First-principles data

PBEsol run on Pb₂Sn₄Te₃Se₃ (No. 12) (remark: doubtful: it relaxed to a cell whose proportions differ from the given one's by over 8%) finished: bulk modulus = 49 GPa
SevenNet-0 (machine-learned potential) run on ZrNbN₂ (No. 51) finished: bulk modulus = 296 GPa
PBEsol run on Hg₂Zn₂STe₂Se (No. 6) finished: bulk modulus = 51 GPa
HSE06 run on SrCd2PtPb (I4mm) finished: bulk modulus = 49 GPa
PBEsol run on Ba₂AsP₇ (No. 1) finished: bulk modulus = 20 GPa
PBEsol run on In₄AlSb₅ (No. 44) finished: bulk modulus = 45 GPa
PET-MAD-S 1.6 (machine-learned potential) run on B₅N₃As₂ (No. 44) finished: bulk modulus = 205 GPa
PET-OMat-S (machine-learned potential) run on Hf₂NiAg (No. 225) finished: bulk modulus = 130 GPa
HSE06 run on ScNiC₂ (No. 38) finished: bulk modulus = 185 GPa
PBEsol run on Cu₂NiSiS₄ (No. 121) (remark: not the ground state) finished: bulk modulus = 95 GPa
HSE06 run on NbRuSi₂ (No. 129) finished: bulk modulus = 170 GPa
PET-OMat-S (machine-learned potential) run on RuRhPt2Al4 (P4mm) finished: bulk modulus = 189 GPa
PBEsol run on La₅YAu₄Li₂ (No. 107) finished: bulk modulus = 46 GPa
PBEsol run on NaCaLaBr6 (P3) finished: bulk modulus = 35 GPa
SevenNet-0 (machine-learned potential) run on KInC₂O₆ (No. 148) finished: bulk modulus = 41 GPa
PBEsol run on V₃Cr (No. 225) finished: bulk modulus = 218 GPa